Calculated properties

We ran r2SCAN meta-GGA on In2AlPAs2 in P-3m1 and found that its a is 3.870 angstrom, its length of lattice vector c is 9.553 angstrom, its density is 5.862 g/cm³ and its average distance from each atom to its closest neighbor is 2.686 angstrom.

When AgCuIn8Ni2 in P422 is calculated with r2SCAN meta-GGA, the a is 6.644 angstrom, the length of lattice vector c is 5.334 angstrom, the density is 8.513 g/cm³ and the average distance from each atom to its closest neighbor is 2.697 angstrom.

When Zr2Se3Te in C2/m (+0.5% uniaxial strain along [010]) is calculated with HSE06+D3, the a is 14.60 angstrom, the b is 3.854 angstrom, the length of lattice vector c is 13.21 angstrom, the density is 5.487 g/cm³, the average distance from each atom to its closest neighbor is 2.703 angstrom and the shortest Te–X distance (X in the first shell) is 2.894 angstrom.

When Fe4GeP3Sr2 in Amm2 is calculated with r2SCAN meta-GGA, the a is 5.478 angstrom, the b is 5.479 angstrom, the length of lattice vector c is 11.07 angstrom, the density is 5.639 g/cm³ and the average distance from each atom to its closest neighbor is 2.388 angstrom.

We ran DFT (PBEsol) on Mn5Pt in Cmmm and found that its a is 3.616 angstrom, its b is 10.76 angstrom, its length of lattice vector c is 3.603 angstrom, its density is 11.13 g/cm³, its average distance from each atom to its closest neighbor is 2.487 angstrom and its shortest Pt–X distance (X in the first shell) is 2.552 angstrom.

We ran r2SCAN meta-GGA on Sc3GeN in Pm-3m (at 3 GPa) and found that its a is 4.314 angstrom, its density is 4.582 g/cm³, its average distance from each atom to its closest neighbor is 2.336 angstrom, its shortest Sc–X distance (X in the first shell) is 2.157 angstrom, its maximum first-shell bond length around scandium is 2.157 angstrom and its volume strain εV is -2.318 %.

When Cd2Mg3S8Zn3 in Cm (12 GPa) is calculated with DFT (PBEsol), the a is 25.77 angstrom, the b is 3.743 angstrom, the length of lattice vector c is 6.517 angstrom, the density is 4.096 g/cm³, the average distance from each atom to its closest neighbor is 2.279 angstrom and the ⟨d⟩ from the S site to its 4 NNs is 2.315 angstrom.

When HfZrMo2Si2 in Pmn21 is calculated with r2SCAN meta-GGA, the a is 3.503 angstrom, the b is 6.960 angstrom, the length of lattice vector c is 8.196 angstrom, the density is 8.606 g/cm³ and the average distance from each atom to its closest neighbor is 2.589 angstrom.

We ran r2SCAN meta-GGA on GeNiSn2Sr in I4mm and found that its a is 4.621 angstrom, its length of lattice vector c is 10.58 angstrom, its density is 6.708 g/cm³ and its average distance from each atom to its closest neighbor is 2.623 angstrom.

We ran r2SCAN meta-GGA on AlNb4 in Fmmm and found that its a is 3.407 angstrom, its b is 4.439 angstrom, its length of lattice vector c is 23.19 angstrom, its density is 7.549 g/cm³ and its average distance from each atom to its closest neighbor is 2.794 angstrom.

We ran HSE06 hybrid DFT on BeCN2 in I-42d and found that its a is 7.758 angstrom, its length of lattice vector c is 5.030 angstrom, its density is 2.152 g/cm³, its average distance from each atom to its closest neighbor is 1.344 angstrom, its shortest C–X distance (X in the first shell) is 1.218 angstrom and its maximum first-shell bond length around carbon is 1.218 angstrom.

We ran DFT (PBEsol) on AlGa2InPSb3 in P1 and found that its a is 4.267 angstrom, its b is 7.428 angstrom, its length of lattice vector c is 7.467 angstrom, its density is 5.043 g/cm³ and its average distance from each atom to its closest neighbor is 2.538 angstrom.

We ran r2SCAN meta-GGA on GaAlBi2 in Pmm2 (-3% biaxial strain in the (001) plane) and found that its a is 4.374 angstrom, its b is 4.374 angstrom, its length of lattice vector c is 19.52 angstrom, its density is 6.868 g/cm³, its average distance from each atom to its closest neighbor is 2.724 angstrom and its shortest Ga–X distance (X in the first shell) is 2.721 angstrom.

We ran r2SCAN meta-GGA on AgCdCuGeSe2Te2 in P1 (uniaxial strain ∥ [010]: +2%) and found that its a is 6.044 angstrom, its b is 6.228 angstrom, its length of lattice vector c is 7.210 angstrom, its density is 5.809 g/cm³, its average distance from each atom to its closest neighbor is 2.514 angstrom and its shortest Ag–X distance (X in the first shell) is 2.626 angstrom.

When Sc4Fe in I4/m (+3% uniaxial strain along [001]) is calculated with r2SCAN meta-GGA, the a is 8.041 angstrom, the length of lattice vector c is 3.290 angstrom, the density is 3.680 g/cm³, the average distance from each atom to its closest neighbor is 2.709 angstrom, the shortest Fe–X distance (X in the first shell) is 2.709 angstrom and the maximum first-shell bond length around iron is 2.709 angstrom.

We ran DFT (PBEsol) on CoIn2Ni5 in I4/mmm and found that its a is 5.221 angstrom, its length of lattice vector c is 7.347 angstrom, its density is 9.653 g/cm³ and its average distance from each atom to its closest neighbor is 2.604 angstrom.